DFT results

Q: What does r2SCAN+rVV10 give for trimethylsilyldimethylamine adsorbed on unpassivated ruthenium (10-10) (undissociated, 1.09 molecules/nm²) (remark: at best metastable, as a reacted form is lower in r2SCAN+rVV10)?
A: The shortest bond from adsorbate C to surface Ru is 2.60 Å, the shortest bond from adsorbate N to surface Ru is 2.30 Å, the largest change in Si-N bond length on adsorption is 0.079 Å, the largest change in C-N bond length on adsorption is 0.036 Å and the largest change in C-H bond length on adsorption is 0.024 Å.